Simulation summary

When Ti_Mg in periclase (magnesium oxide) (charge +1, spin 1/2, about D4h symmetry, nucleus: Ti with 6 O at 2.01 to 2.09 Å, part of the defect and with the most spin) is calculated with PBEsol on HSE06 geometries (remark: transition-metal guests' couplings missed their lab check; the orbital term is left out, and may be large), the axial component of the ⁴⁷Ti hyperfine tensor, (A∥ − a_iso)/2 is 16.2 MHz.